Relaxed structures from a DFT study of P on C's site next to a vacancy of C in SiC (P63mc)

They can include metastable forms and reference structures, such as a clean host or a free molecule. Learned potentials proposed many of the starting structures, and made any amorphous part.

A periodic cell (C78PSi80, charge +1), relaxed in HSE06:
159
Lattice="-6.1558 10.6622 0 7.6948 -2.6655 -10.0772 -12.3116 -5.3311 0" pbc="T T T"
Si -6.152 -5.335 -10.074
Si -1.538 -2.666 -10.075
Si 1.533 -2.674 -10.076
Si -3.095 0.016 -10.074
Si -0.007 0 -10.075
Si 3.071 -0.008 -10.076
Si -1.564 2.661 -10.053
Si -3.094 5.31 -10.054
C -6.167 -0.055 -8.272
C -7.75 2.682 -8.275
C -6.145 -5.326 -8.19
C -3.062 -5.327 -8.196
C -7.692 -2.672 -8.194
C -4.605 -2.654 -8.194
C -1.532 -2.662 -8.186
C 1.541 -2.675 -8.19
C 4.623 -2.658 -8.192
C -9.229 0 -8.199
C -0.004 0.008 -8.188
C 3.074 -0.006 -8.191
C -3.123 0.107 -8.174
C -10.774 2.674 -8.199
C -1.496 2.697 -8.172
C 1.55 2.669 -8.191
C -6.087 5.236 -8.176
C 0.028 5.347 -8.19
C -3.03 5.35 -8.173
Si -6.11 1.805 -8.111
Si -4.607 -6.215 -7.564
Si -3.072 -3.551 -7.563
Si 0.023 -3.584 -7.556
Si -6.147 -3.548 -7.564
Si -7.699 -0.895 -7.582
Si -4.621 -0.873 -7.574
Si -1.551 -0.854 -7.555
Si 1.533 -0.895 -7.562
Si 4.623 -0.883 -7.565
Si -9.241 1.776 -7.584
Si 0.022 1.782 -7.551
Si 3.082 1.771 -7.566
Si -7.685 4.43 -7.576
Si 1.553 4.446 -7.563
Si -3.066 7.123 -7.555
Si 0.006 7.12 -7.564
Si -3.048 1.943 -7.468
Si -4.46 4.382 -7.472
Si -1.491 4.47 -7.549
P -6.079 1.82 -5.858
C -7.692 -6.213 -5.672
C -9.231 -3.565 -5.673
C -6.149 -3.554 -5.669
C -3.073 -3.552 -5.666
C -10.758 -0.884 -5.669
C -7.707 -0.917 -5.68
C -4.587 -0.925 -5.667
C -1.538 -0.884 -5.666
C 1.533 -0.894 -5.672
C -12.317 1.783 -5.67
C -9.264 1.78 -5.68
C 0.034 1.78 -5.659
C -10.771 4.447 -5.668
C -7.713 4.485 -5.667
C -1.515 4.455 -5.652
C -6.154 7.104 -5.666
C -3.068 7.132 -5.666
C -2.99 1.79 -5.599
C -4.565 4.507 -5.603
Si -7.701 -2.69 -5.052
Si 3.071 -0.008 -5.057
Si -13.849 2.679 -5.051
Si -10.794 2.671 -5.05
Si -6.157 -5.329 -5.05
Si -10.75 -2.661 -5.043
Si -4.603 -2.695 -5.032
Si -1.537 -2.664 -5.044
Si -6.144 -0.19 -4.998
Si -12.29 0.011 -5.039
Si -9.23 0.001 -5.04
Si -3.062 -0.005 -5.023
Si 0.004 0 -5.045
Si -1.466 2.683 -5.009
Si -7.852 2.769 -4.998
Si -6.153 5.345 -5.024
Si -9.253 5.357 -5.031
Si -3.031 5.381 -5.017
Si -4.618 7.997 -5.045
Si -4.398 2.79 -4.925
C -9.251 -5.336 -3.174
C -10.764 -2.659 -3.157
C -7.695 -2.664 -3.167
C -12.298 0.003 -3.152
C -9.23 0.001 -3.151
C -0.01 -0.003 -3.162
C -13.858 2.658 -3.169
C -10.769 2.665 -3.165
C -12.326 5.323 -3.161
C -7.7 7.994 -3.153
C -4.625 7.992 -3.16
C -4.622 -2.685 -3.131
C -6.155 -0.012 -3.138
C -3.08 -0.009 -3.141
C -7.703 2.672 -3.138
C -4.596 2.675 -3.094
C -1.52 2.673 -3.129
C -9.253 5.336 -3.13
C -6.164 5.333 -3.142
C -3.07 5.334 -3.14
Si -7.717 -4.443 -2.561
Si -12.319 3.539 -2.557
Si -10.789 -4.438 -2.547
Si -12.295 -1.771 -2.511
Si -9.227 -1.78 -2.517
Si -6.159 -1.799 -2.501
Si -3.082 -1.789 -2.509
Si -13.842 0.881 -2.533
Si -10.768 0.895 -2.515
Si -7.7 0.885 -2.518
Si -4.61 0.879 -2.508
Si -1.539 0.887 -2.516
Si -15.398 3.549 -2.544
Si -9.252 3.563 -2.499
Si -6.158 3.564 -2.507
Si -3.05 3.566 -2.481
Si -10.81 6.198 -2.481
Si -7.707 6.222 -2.509
Si -4.618 6.221 -2.518
Si -6.161 8.884 -2.526
C -10.82 -4.43 -0.665
C -13.859 0.844 -0.654
C -15.401 3.546 -0.652
C -12.335 3.493 -0.687
C -13.918 6.228 -0.69
C -12.307 -1.776 -0.621
C -9.226 -1.78 -0.616
C -6.161 -1.791 -0.613
C -10.771 0.896 -0.614
C -7.696 0.888 -0.626
C -4.627 0.878 -0.622
C -1.555 0.883 -0.626
C -3.078 3.545 -0.606
C -9.246 3.556 -0.611
C -6.164 3.552 -0.62
C -7.719 6.217 -0.617
C -4.626 6.214 -0.627
C -9.248 8.865 -0.617
C -6.164 8.883 -0.632
C -10.864 6.166 -0.533
Si -13.869 2.601 -0.075
Si -15.459 5.347 -0.08
Si -10.774 -2.664 -0.008
Si -7.691 -2.69 0
Si -12.309 -0.004 -0.004
Si -3.088 -0.01 0
Si -0.019 0 -0.012
Si -12.499 5.224 -0.024
Si -6.168 5.33 0
Si -3.086 5.318 -0.002
Si -7.698 7.995 0.001
Si -4.625 7.993 -0.014

A periodic cell (C78PSi80, net moment 1 μB), relaxed in HSE06:
159
Lattice="-6.1558 10.6622 0 7.6948 -2.6655 -10.0772 -12.3116 -5.3311 0" pbc="T T T"
Si 1.543 2.653 -10.075
Si -0.004 5.339 -10.074
Si 3.052 5.296 -10.074
Si -7.6 2.518 -9.971
Si -5.236 2.619 -10.046
Si -1.429 2.577 -10.007
Si -3.084 5.554 -10.007
C -6.152 -5.329 -8.2
C -3.07 -5.332 -8.198
C -7.702 -2.667 -8.196
C -4.616 -2.662 -8.201
C -1.543 -2.652 -8.197
C 4.615 -2.658 -8.197
C 1.535 -2.649 -8.188
C -9.251 -0.01 -8.183
C -6.173 -0.003 -8.194
C -3.094 0.015 -8.2
C -0.007 0.007 -8.188
C 3.073 0.007 -8.196
C -10.776 2.659 -8.195
C -4.689 2.672 -8.169
C -1.539 2.662 -8.153
C 1.529 2.662 -8.185
C -6.163 5.347 -8.184
C -0.008 5.333 -8.188
C -3.088 5.366 -8.153
C -7.742 2.636 -8.105
Si -4.61 -6.224 -7.579
Si -3.076 -3.551 -7.575
Si -6.157 -3.549 -7.578
Si -0.008 -3.541 -7.561
Si -7.706 -0.891 -7.559
Si -4.628 -0.88 -7.575
Si -1.551 -0.876 -7.563
Si 1.535 -0.878 -7.553
Si 4.613 -0.882 -7.575
Si -3.123 1.791 -7.577
Si 3.076 1.778 -7.557
Si -7.696 4.434 -7.562
Si -4.643 4.446 -7.556
Si 1.53 4.437 -7.551
Si -1.545 4.455 -7.551
Si -0.005 7.114 -7.562
Si -9.264 1.763 -7.526
Si -6.188 1.766 -7.509
Si 0.002 1.772 -7.53
Si -3.084 7.139 -7.534
C -7.704 -6.224 -5.692
C -9.231 -3.553 -5.663
C -6.154 -3.547 -5.69
C -3.076 -3.548 -5.681
C -10.778 -0.893 -5.657
C -7.699 -0.883 -5.668
C -4.619 -0.869 -5.685
C -1.541 -0.878 -5.664
C 1.54 -0.881 -5.661
C -12.318 1.779 -5.667
C -3.087 1.79 -5.673
C -10.764 4.437 -5.694
C -7.684 4.44 -5.674
C -1.543 4.449 -5.662
C -4.62 4.451 -5.661
C -6.159 7.119 -5.664
C -3.084 7.12 -5.653
C -9.253 1.769 -5.64
C -6.166 1.773 -5.632
C 0.003 1.777 -5.647
Si -6.164 -5.339 -5.107
Si -4.617 -2.641 -5.089
Si -9.22 5.326 -5.084
Si -9.223 -5.329 -5.035
Si -10.767 -2.669 -5.03
Si -7.69 -2.661 -5.049
Si -1.542 -2.657 -5.046
Si -9.239 -0.004 -5.031
Si -6.161 0.003 -5.038
Si -3.08 0.015 -5.049
Si 0.005 0.002 -5.029
Si -10.782 2.669 -5.038
Si -7.706 2.665 -5.037
Si -4.623 2.673 -5.039
Si -1.543 2.67 -5.042
Si -6.157 5.339 -5.044
Si -3.083 5.338 -5.039
Si -0.002 5.333 -5.038
Si -4.623 8.006 -5.035
Si -1.544 8.001 -5.042
C -12.309 5.311 -3.255
C -7.678 -2.643 -3.172
C -4.614 -2.629 -3.208
C -12.308 -0.001 -3.152
C -6.15 0.016 -3.154
C -3.071 0.014 -3.156
C -13.857 2.663 -3.16
C -4.615 2.677 -3.151
C -1.533 2.67 -3.153
C -9.213 5.326 -3.198
C -6.159 5.336 -3.153
C -3.079 5.333 -3.152
C -7.697 8.002 -3.151
C -4.621 7.996 -3.152
C -9.209 -5.337 -3.148
C -10.757 -2.672 -3.144
C -9.232 0.003 -3.145
C 0.019 0.002 -3.138
C -10.781 2.673 -3.148
C -7.7 2.674 -3.15
Si -10.78 6.225 -2.767
Si -10.728 -4.452 -2.506
Si -7.638 -4.427 -2.517
Si -12.297 -1.781 -2.522
Si -9.218 -1.776 -2.523
Si -6.152 -1.753 -2.536
Si -3.076 -1.763 -2.536
Si -13.85 0.886 -2.524
Si -10.773 0.894 -2.52
Si -7.694 0.897 -2.524
Si -4.61 0.903 -2.524
Si -1.521 0.895 -2.523
Si -15.392 3.549 -2.515
Si -12.329 3.564 -2.531
Si -9.24 3.558 -2.529
Si -6.159 3.559 -2.523
Si -3.073 3.557 -2.522
Si -7.696 6.223 -2.532
Si -4.619 6.219 -2.521
Si -6.152 8.885 -2.518
C -10.649 -4.472 -0.608
C -12.28 -1.793 -0.629
C -9.214 -1.77 -0.633
C -6.152 -1.686 -0.639
C -13.853 0.848 -0.631
C -10.778 0.905 -0.628
C -7.698 0.905 -0.63
C -4.599 0.91 -0.628
C -1.489 0.897 -0.629
C -15.432 3.465 -0.63
C -12.385 3.547 -0.643
C -9.232 3.533 -0.629
C -3.068 3.547 -0.629
C -6.162 3.551 -0.627
P -10.979 6.19 -0.612
C -7.694 6.221 -0.628
C -4.627 6.193 -0.626
C -9.214 8.927 -0.633
C -6.159 8.876 -0.625
Si -13.828 -2.661 -0.009
Si -10.728 -2.683 -0.006
Si -7.651 -2.651 -0.017
Si -12.301 -0.011 -0.011
Si -9.231 0.01 -0.007
Si -3.045 0.038 -0.007
Si -6.159 0.055 -0.001
Si -13.879 2.613 -0.013
Si -10.814 2.695 -0.009
Si -7.695 2.657 -0.001
Si -4.611 2.677 -0.006
Si -18.411 5.321 -0.001
Si -3.081 5.315 -0.006
